{"compound": "2H-AgAlO2", "system": "+3% uniaxial strain along [0001]", "method": "r2SCAN", "mean transverse strain [%]": -0.408}